Simulation summary

[LAK with a full core hole on r²SCAN geometries] amorphous indium-zinc oxide (2:1 In:Zn), O atom (of a hydroxyl; neighbours In at 2.17 Å (which has 5 O), In at 2.19 Å (6 O); H at 0.991 Å; 0.99 Å from the defect) at interstitial H (charge +1; as a hydroxyl; nearest metals In at 2.4 Å, In at 2.7 Å, In at 2.8 Å, In at 2.9 Å and In at 3.3 Å), 1 eV broadening, energies calibrated against the measured ZnO peak (remark: such values missed their lab check; a learned potential made the glass): onset of the O K-edge absorption (where the cross-section reaches 0.25 Mb) = 533.17 eV, centroid of the O K-edge absorption (over 528 to 548 eV) = 539.26 eV, peak energy of the O K-edge absorption (1st of 2 peaks) = 536.8 eV, peak energy of the O K-edge absorption (2nd of 2 peaks) = 538.7 eV
[r²SCAN with a full core hole] amorphous indium-gallium oxide (2:1 In:Ga), O atom (of a hydroxyl; neighbours Ga at 1.91 Å (which has 5 O), In at 2.32 Å (6 O); H at 0.973 Å; 0.97 Å from the defect) at interstitial H (charge +1; as a hydroxyl; nearest metals Ga at 2.4 Å, In at 2.7 Å, Ga at 2.8 Å, Ga at 3.0 Å and In at 3.2 Å), 1 eV broadening, energies calibrated against the measured ZnO peak (remark: such values missed their lab check; a learned potential made the glass): onset of the O K-edge absorption (where the cross-section reaches 0.25 Mb) = 533.52 eV, centroid of the O K-edge absorption (over 528 to 548 eV) = 539.23 eV, peak energy of the O K-edge absorption (1st of 2 peaks) = 536.6 eV, peak energy of the O K-edge absorption (2nd of 2 peaks) = 539.5 eV
[LAK with a full core hole on r²SCAN geometries] amorphous In-Ga oxide (In:Ga = 1:5), O atom (neighbours Ga at 1.87 Å (which has 4 O), Ga at 1.97 Å (4 O), In at 2.27 Å (5 O), In at 2.47 Å (6 O); 1.48 Å from the defect) at an O vacancy (charge +2; the missing O was bonded to 3 Ga; nearest metals Ga at 1.6 Å, Ga at 2.0 Å, Ga at 2.1 Å, In at 2.9 Å and Ga at 3.6 Å), 1 eV broadening, energy scale calibrated to ZnO's measured peak (remark: such values missed their lab check; a learned potential made the glass): onset of the O K-edge absorption (where the cross-section reaches 0.25 Mb) = 532.47 eV, centroid of the O K-edge absorption (over 528 to 548 eV) = 538.39 eV, peak energy of the O K-edge absorption (1st of 3 peaks) = 534.0 eV, peak energy of the O K-edge absorption (2nd of 3 peaks) = 537.0 eV, peak energy of the O K-edge absorption (3rd of 3 peaks) = 541.8 eV
[r²SCAN with a full core hole] amorphous indium-zinc oxide (1:5 In:Zn), O atom (neighbours Zn at 1.91 Å (which has 4 O), Zn at 2.00 Å (4 O), Zn at 2.01 Å (4 O), Zn at 2.05 Å (4 O)), defect-free, melt-quenched sample 2, broadened by 1 eV, energy scale aligned to the experimental peak of ZnO (remark: such values missed their lab check; a learned potential made the glass): onset of the O K-edge absorption (where the cross-section reaches 0.25 Mb) = 531.85 eV, centroid of the O K-edge absorption (over 528 to 548 eV) = 538.84 eV, peak energy of the O K-edge absorption (1st of 3 peaks) = 534.7 eV, peak energy of the O K-edge absorption (2nd of 3 peaks) = 537.0 eV, peak energy of the O K-edge absorption (3rd of 3 peaks) = 544.0 eV
[r²SCAN with a full core hole] amorphous multicomponent oxide with In, Ga and Zn cations in a mole ratio of 3:2:1, O atom (neighbours Ga at 1.79 Å (which has 4 O), Zn at 1.99 Å (5 O), In at 2.17 Å (6 O); 3.92 Å from the defect) at an O vacancy (charge 0; the missing O was bonded to 2 In, 1 Ga and 1 Zn; nearest metals In at 1.7 Å, Ga at 1.8 Å, Zn at 2.2 Å, In at 2.4 Å and In at 3.4 Å), 1 eV broadening, energies calibrated against the measured ZnO peak (remark: such values missed their lab check; a learned potential made the glass): onset of the O K-edge absorption (where the cross-section reaches 0.25 Mb) = 531.63 eV, centroid of the O K-edge absorption (over 528 to 548 eV) = 538.43 eV, peak energy of the O K-edge absorption (1st of 3 peaks) = 534.6 eV, peak energy of the O K-edge absorption (2nd of 3 peaks) = 536.7 eV, peak energy of the O K-edge absorption (3rd of 3 peaks) = 539.1 eV
[r²SCAN with a full core hole] amorphous In-Ga oxide (In:Ga = 1:2), O atom (of a hydroxyl; neighbours Ga at 1.91 Å (which has 4 O), In at 2.29 Å (6 O), In at 2.33 Å (6 O); H at 0.991 Å; 0.99 Å from the defect) at interstitial H (charge +1; as a hydroxyl; nearest metals Ga at 2.4 Å, Ga at 2.5 Å, In at 2.5 Å, Ga at 2.6 Å and In at 2.8 Å), 1 eV broadening, energy scale calibrated to ZnO's measured peak (remark: such values missed their lab check; a learned potential made the glass): onset of the O K-edge absorption (where the cross-section reaches 0.25 Mb) = 533.93 eV, centroid of the O K-edge absorption (over 528 to 548 eV) = 539.75 eV, peak energy of the O K-edge absorption (1st of 3 peaks) = 535.5 eV, peak energy of the O K-edge absorption (2nd of 3 peaks) = 537.2 eV, peak energy of the O K-edge absorption (3rd of 3 peaks) = 539.2 eV
[LAK with a full core hole on r²SCAN geometries] amorphous Ga-Zn oxide (Ga:Zn = 5:1), O atom (neighbours Ga at 1.85 Å (which has 4 O), Ga at 1.93 Å (5 O), Ga at 1.98 Å (5 O)), defect-free, quenched sample 1, 1 eV broadening, energy scale calibrated to ZnO's measured peak (remark: such values missed their lab check; a learned potential made the glass): onset of the O K-edge absorption (where the cross-section reaches 0.25 Mb) = 532.56 eV, centroid of the O K-edge absorption (over 528 to 548 eV) = 539.05 eV, peak energy of the O K-edge absorption (1st of 5 peaks) = 534.9 eV, peak energy of the O K-edge absorption (2nd of 5 peaks) = 537.4 eV, peak energy of the O K-edge absorption (3rd of 5 peaks) = 541.0 eV, peak energy of the O K-edge absorption (4th of 5 peaks) = 543.8 eV
[r²SCAN with a full core hole] amorphous gallium-zinc oxide (1:5 Ga:Zn), O atom (neighbours Zn at 1.91 Å (which has 4 O), Zn at 1.97 Å (4 O), Zn at 1.99 Å (4 O), Zn at 2.05 Å (5 O)), defect-free, melt-quenched sample 1, broadened by 1 eV, energy scale aligned to the experimental peak of ZnO (remark: such values missed their lab check; a learned potential made the glass): onset of the O K-edge absorption (where the cross-section reaches 0.25 Mb) = 532.03 eV, centroid of the O K-edge absorption (over 528 to 548 eV) = 538.64 eV, peak energy of the O K-edge absorption (1st of 2 peaks) = 534.7 eV, peak energy of the O K-edge absorption (2nd of 2 peaks) = 537.3 eV